Formula; Symmetry; Method; Result
monoclinic C4H8CuN2O4; P21/c; r2SCAN+rVV10; "E_above_hull 133 meV atom⁻¹; cohesive energy 4.52 eV atom⁻¹; theoretical density 2.32 g/cc"
tetragonal Th5BS4; I4/m; r²SCAN; theoretical Eg (with SOC) 0.00 eV
monoclinic C12H12N2S2; P21/c; r2SCAN+rVV10; "Vzz at the N nucleus -9.16 ×10²¹ V/m²; EFG asymmetry parameter η at the N site 0.16; magnitude of CQ(N) 4.53 MHz; maximum nitrogen nuclear quadrupole resonance (NQR) frequency 3.58 MHz; Vzz at the S nucleus -22.0 ×10²¹ V/m²; EFG asymmetry parameter η at the S site 0.84"
rhombohedral YInTe2; R3m; r2SCAN+rVV10; "5p-projected electron count per Te site in the occupied bands 4.5; VBM-referenced center of mass of the occupied Te 5p partial DOS -3.15 eV"